We ran r2SCAN+rVV10 on ZnO (wurtzite), Be content 8.33% of cation sites ((0001) film at 0% biaxial strain, one quasi-random Zn44Be4O48 cell, lowest unconstrained path found for polarization reversal in 48 formula units) (remark: not checked against measurements) and found that its ferroelectric switching barrier is 63.9 meV per formula unit.
When AlN (wurtzite), Mg content 16.7% and Zr content 16.7% of cation sites ((0001) film at +3% biaxial strain, one quasi-random Al32Mg8Zr8N48 cell, uniform polarization reversal through the layered hexagonal structure) is calculated with HSE06 on r2SCAN+rVV10 geometries (remark: not checked against measurements), the ferroelectric switching barrier is 88.6 meV per formula unit.
When Al0.75Sc0.25N (wurtzite), Mg content 8.33% and Ti content 8.33% of cation sites (stress-free, one quasi-random Al28Sc12Ti4Mg4N48 cell, lowest unconstrained path found for polarization reversal in 48 formula units) is calculated with DFT-PBEsol (remark: not checked against measurements), the ferroelectric switching barrier is 25.4 meV per formula unit.
When the polar o-phase of Hf0.5Zr0.5O2 (Pca2₁) ((101) film at -3% biaxial strain, one quasi-random Hf16Zr16O64 cell, uniform polarization reversal with the polar and spacer layers swapping roles) is calculated with DFT-PBEsol (remark: not checked against measurements; probably an upper bound), the ferroelectric switching barrier is 21.6 meV per formula unit.
When polar orthorhombic (Pca21) Hf0.5Zr0.5O2 with Ge on 6.25% of the cation sites and Ti on 6.25% of the cation sites (stress-free, one quasi-random Hf14Zr14Ge2Ti2O64 cell, lowest unconstrained path found for polarization reversal in 32 formula units) is calculated with DFT-PBEsol (remark: not checked against measurements; may be too low; the saddle is unconfirmed), the ferroelectric switching barrier is 11.0 meV per formula unit.
We ran DFT-r2SCAN on AlN (wurtzite), Zn content 25% and Ge content 25% of cation sites (stress-free, one quasi-random Al24Zn12Ge12N48 cell, uniform polarization reversal through the layered hexagonal structure) (remark: not checked against measurements) and found that its ferroelectric switching barrier is 386.3 meV per formula unit, its energy of the switched state relative to the initial state, with the dopant sites unchanged is 7.3 meV per formula unit and its half of the polarisation reversal 2P_s along the c-axis is 135.6 μC cm⁻².
When HfO2 (polar orthorhombic Pca2₁) doped with Sc on 12.5% of the cation sublattice and charge-balanced by vacancies on 3.12% of O sites ((001) film at -2% biaxial strain, one quasi-random Hf28Sc4O62 cell, lowest unconstrained path found for polarization reversal in 32 formula units) is calculated with r2SCAN+rVV10 (remark: not checked against measurements; the path passes a structure below both polar states), the ferroelectric switching barrier is 26.1 meV per formula unit.
We ran r2SCAN+rVV10 on ZrO2 (polar orthorhombic Pca2₁) doped with La on 6.25% of the cation sublattice and charge-balanced by vacancies on 1.56% of O sites ((001) film at -2% biaxial strain, one quasi-random Zr30La2O63 cell, uniform polarization reversal with oxygen crossing the cation planes, through Pbcm) (remark: not checked against measurements) and found that its ferroelectric switching barrier is 115.6 meV per formula unit, its energy of the switched state relative to the initial state, with the dopant sites unchanged is 4.9 meV per formula unit and its half of the polarisation reversal 2P_s along the c-axis is 63.5 μC cm⁻².
We ran DFT (LDA) on polar orthorhombic (Pca21) ZrO2 with La on 3.12% of the cation sites and V on 3.12% of the cation sites (stress-free, one quasi-random Zr30LaVO64 cell, uniform polarization reversal with the polar and spacer layers swapping roles) (remark: not checked against measurements) and found that its ferroelectric switching barrier is 20.1 meV per formula unit, its energy of the switched state relative to the initial state, with the dopant sites unchanged is -2.4 meV per formula unit and its half of the polarisation reversal 2P_s along the c-axis is 51.5 μC cm⁻².
We ran DFT-r2SCAN on polar orthorhombic (Pca21) HfO2 with La on 6.25% of the cation sites and Nb on 6.25% of the cation sites ((001) film at -2% biaxial strain, one quasi-random Hf28La2Nb2O64 cell, lowest unconstrained path found for polarization reversal in 32 formula units) (remark: not checked against measurements) and found that its ferroelectric switching barrier is 31.2 meV per formula unit.
When polar orthorhombic (Pca21) ZrO2 with Sr on 6.25% of the cation sites and Nb on 12.5% of the cation sites (stress-free, one quasi-random Zr26Nb4Sr2O64 cell, lowest unconstrained path found for polarization reversal in 32 formula units) is calculated with r2SCAN+rVV10 (remark: not checked against measurements), the ferroelectric switching barrier is 12.2 meV per formula unit.
We ran DFT-PBEsol on HfO2 (polar orthorhombic Pca2₁) doped with Ba on 6.25% of the cation sublattice and charge-balanced by vacancies on 3.12% of O sites ((001) film at 0% biaxial strain, one quasi-random Hf30Ba2O62 cell, uniform polarization reversal with oxygen crossing the cation planes, through Pbcm) (remark: not checked against measurements) and found that its ferroelectric switching barrier is 140.0 meV per formula unit, its energy of the switched state relative to the initial state, with the dopant sites unchanged is 0.0 meV per formula unit and its half of the polarisation reversal 2P_s along the c-axis is 61.6 μC cm⁻².
We ran DFT-r2SCAN on AlN (wurtzite), Mg content 16.7% and Si content 16.7% of cation sites ((0001) film at -3% biaxial strain, one quasi-random Al32Mg8Si8N48 cell, lowest unconstrained path found for polarization reversal in 48 formula units) (remark: not checked against measurements) and found that its ferroelectric switching barrier is 85.5 meV per formula unit.
When wurtzite AlN with Mg on 6.25% of the cation sites and W on 2.08% of the cation sites (stress-free, one quasi-random Al44Mg3WN48 cell, lowest unconstrained path found for polarization reversal in 48 formula units) is calculated with DFT (LDA) (remark: not checked against measurements), the ferroelectric switching barrier is 78.3 meV per formula unit.
We ran DFT (LDA) on polar orthorhombic (Pca21) HfO2 with Y on 6.25% of the cation sites and H on 3.12% of the anion sites (stress-free, one quasi-random Hf30Y2O62H2 cell, uniform polarization reversal through the tetragonal structure) (remark: not checked against measurements) and found that its ferroelectric switching barrier is 70.8 meV per formula unit, its energy of the switched state relative to the initial state, with the dopant sites unchanged is 18.8 meV per formula unit and its half of the polarisation reversal 2P_s along the c-axis is 52.6 μC cm⁻².
We ran r2SCAN+rVV10 on polar orthorhombic (Pca21) HfO2 with Be on 3.12% of the cation sites and compensating vacancies on 1.56% of the O sites ((001) film at -2% biaxial strain, one quasi-random Hf31BeO63 cell, lowest unconstrained path found for polarization reversal in 32 formula units) (remark: not checked against measurements; the path passes a structure below both polar states) and found that its ferroelectric switching barrier is 39.6 meV per formula unit.